CaSb$_{2}$ (calcium antimonide) (Cmcm) by PBEsol -> lattice constant a 4.594 Å, cell parameter along the b axis 16.70 Å, unit-cell edge length c 4.239 Å, theoretical density 5.793 g/cc, average nearest-neighbour interatomic distance 3.099 Å, minimum interatomic distance 2.967 Å
MgZn$_{3}$O$_{4}$ (magnesium zinc oxide) (P3m1) by LDA -> lattice constant a 3.213 Å, unit-cell edge length c 10.25 Å